| formula | system | theory | remark | greatest depth of the Cl (below the host's highest atom, negative above it) [Å] | closest approach of the projectile to any N atom [Å] | closest approach of the projectile to any Ti atom [Å] |
|---|---|---|---|---|---|---|
| bare TiN(100) surface | one impact of a neutral 25 eV Cl atom, perpendicular impact, aimed 1.08 Å laterally from a surface N at the very top and 1.12 Å from a Ti atom 0.2 Å beneath the top, 0 K slab | r2SCAN molecular dynamics | one trajectory, not a mean | -0.45 | 1.74 | 1.57 |